DFT results

- shandite-type Pb2Rh3Se2: r2SCAN meta-GGA elastic constant C11 162 GPa, elastic constant C12 69.9 GPa, elastic constant C13 58.2 GPa, elastic constant C33 120 GPa, elastic constant C44 42.3 GPa, elastic constant C14 -5.2 GPa
- GePuS4Tl (P-1): HSE06 hybrid DFT theoretical VBM–CBM gap 2.53 eV
- V6C2N (P-31m): r2SCAN meta-GGA V 3d orbital occupancy per atom 3.8, DOS-weighted average of E − EF over occupied V 3d states -2.24 eV, C 2p orbital occupancy per atom 3.3, DOS-weighted average of E − EF over occupied C 2p states -4.50 eV, N 2p orbital occupancy per atom 4.1, DOS-weighted average of E − EF over occupied N 2p states -6.02 eV
- Ga4Pd2RhSr (R-3m): r2SCAN meta-GGA interband part of Im ε(ω) at a photon energy of 0.5 eV 39, interband part of Im ε(ω) at a photon energy of 0.75 eV 31, interband part of Im ε(ω) at a photon energy of 1 eV 22, interband part of Im ε(ω) at a photon energy of 1.25 eV 23, interband part of Im ε(ω) at a photon energy of 1.5 eV 19, interband part of Im ε(ω) at a photon energy of 2 eV 11
- Cu2MgY2 (C2/c): r2SCAN meta-GGA interband part of Im ε(ω) at a photon energy of 0.5 eV 95, interband part of Im ε(ω) at a photon energy of 0.75 eV 56, interband part of Im ε(ω) at a photon energy of 1 eV 40, interband part of Im ε(ω) at a photon energy of 1.25 eV 31, interband part of Im ε(ω) at a photon energy of 1.5 eV 23, interband part of Im ε(ω) at a photon energy of 2 eV 11
- Sc5SnZn2 (I4/mcm): r2SCAN meta-GGA shear modulus 47.1 GPa, Young's modulus E 117 GPa, lateral contraction ratio ν 0.24, mass density 4.62 g/cm³, bulk modulus B 74.7 GPa, universal anisotropy index A^U 0.30
- AuPd2Zn5 (I4/mmm): r2SCAN meta-GGA mean net atomic charge of Pd from Bader analysis -0.50 e, mean net atomic charge of Au from Bader analysis -0.91 e, mean net atomic charge of Zn from Bader analysis 0.38 e
- C16H32N2O9 (C2): r²SCAN+rVV10 incompressibility 23 GPa
- MgNi4Yb (F-43m): r2SCAN meta-GGA magnetic moment 0.24 Bohr magnetons per atom
- SrTeO4 (Pbcn): r2SCAN meta-GGA incompressibility 83 GPa
- Hf2Mg3N6Ta (C2/m): r2SCAN meta-GGA Ta quadrupolar coupling magnitude 455 MHz, highest nuclear quadrupole resonance frequency of tantalum 91.8 MHz
- Ni9Pt2Rh (P4/mmm): r2SCAN meta-GGA spontaneous magnetization 0.76 T, spin polarization P at the Fermi energy -75 %
- BaIn4PdPt2 (R-3m): r2SCAN meta-GGA In 5s orbital occupancy per atom 1.2, DOS-weighted average of E − EF over occupied In 5s states -5.76 eV, In 5p orbital occupancy per atom 2.2, DOS-weighted average of E − EF over occupied In 5p states -3.32 eV
- Fe2OsBr8 (C2/m): r²SCAN+U+rVV10 principal EFG component Vzz at the Fe site 17.7 ×10²¹ V/m², η of the EFG at Fe 0.45
- CaEu2AsCl3 (P4/mmm): r²SCAN+rVV10 magnetic moment 2.00 Bohr magnetons per atom
- HfRh5Zn2 (I4/mmm): r2SCAN meta-GGA bare intraband plasma frequency ħω_p 4.05 eV, smallest principal Drude plasma energy ħω_p 3.59 eV, energy of the lowest-lying plasmon 20.85 eV, localized surface plasmon resonance quality factor −ε1/ε2 at 633 nm 0.09, solar-weighted absorptance of an optically thick sample 36 %, daylight transmission at 10 nm thickness 14 %
- Pd6SnY (P4/mmm): r2SCAN meta-GGA E_form -0.69 eV per atom
- CuPd2Pt6 (P-6m2): r2SCAN meta-GGA electronic density of states N(EF) with SO coupling 1.15 per eV per atom
- CuSi2Zr (P4/nmm): r2SCAN meta-GGA Zr-4d N(EF) per eV per Zr atom 0.70, Cu-3d N(EF) per eV per Cu atom 0.13, Si-3p N(EF) per eV per Si atom 0.25
- Bi2Sb3Sr8 (Cmmm): r²SCAN+rVV10 free-carrier plasma frequency 1.49 eV, square root of the mean-square Fermi velocity 3.68 ×10⁵ m/s, resistivity–mean free path product (ρλ) 87.3 ×10⁻¹⁶ Ω m², smallest intraband plasma frequency 1.38 eV, maximum plasma energy ħω_p 1.57 eV, electrical resistivity times electron mean free path (ρ·λ) for transport along the best axis 76.1 ×10⁻¹⁶ Ω m²
- InV(BF4)F2 (P1): r²SCAN+U+rVV10 elastic constant C11 37.8 GPa, elastic constant C12 20.5 GPa, elastic constant C13 9.5 GPa, elastic constant C22 38.5 GPa, elastic constant C23 12.4 GPa, elastic constant C33 10.0 GPa
- Ba2Bi3P2Sr5 (I4/mmm): r²SCAN+rVV10 electronic density of states N(EF) with SO coupling 0.35 per eV per atom
- Co8CuY3 (R3m): r2SCAN meta-GGA mass density 7.60 g/cm³
- Ge4La2Pt3Y (P-4m2): r2SCAN meta-GGA Pt 5d orbital occupancy per atom 8.9, DOS-weighted average of E − EF over occupied Pt 5d states -3.74 eV, Ge 4s orbital occupancy per atom 1.4, DOS-weighted average of E − EF over occupied Ge 4s states -8.74 eV, Ge 4p orbital occupancy per atom 2.8, DOS-weighted average of E − EF over occupied Ge 4p states -3.07 eV